First-principles data

Co3WN5 (space group No. 156)
functional: r2SCAN
density: 7.87 g/cm³
energy above competing phases: 123 meV/atom
cohesive energy: 5.16 eV/atom
states at Fermi level: 0.24 per eV per atom

Nb3Cr2In (space group No. 227)
functional: r2SCAN
volume: 17.4 Å³/atom

La3TiO6 (space group No. 14)
functional: r²SCAN+U
remark: the magnetic order is undecided
net magnetic moment: 0.10 μB/atom

SrCaSi2F12 (space group No. 111)
functional: r2SCAN
net magnetic moment: 0.00 μB/atom

CoAuO3 (space group No. 2), spin polarisation off
functional: r²SCAN+U
density: 8.93 g/cm³
states at Fermi level: 0.348 per eV per atom

LiSbS2 (space group No. 164)
functional: HSE06
theoretical least direct gap: 1.61 eV

MnZrO3 (space group R3c)
functional: r2SCAN
formation energy: -2.96 eV/atom

Ba3SrSc2Os2O12 (space group No. 224)
functional: r2SCAN
bulk modulus: 166 GPa

Cu2PSe4F (space group No. 12)
functional: r²SCAN+rVV10
volume: 22.0 Å³/atom

HfCo3B2 (space group No. 191)
functional: r2SCAN
density: 10.40 g/cm³
energy above competing phases: 47 meV/atom
cohesive energy: 5.98 eV/atom
states at Fermi level: 0.33 per eV per atom

HfNbNi2 (space group No. 6)
functional: r2SCAN
states at Fermi level: 0.76 per eV per atom

MoSe (space group No. 12)
functional: r²SCAN+rVV10
volume: 19.4 Å³/atom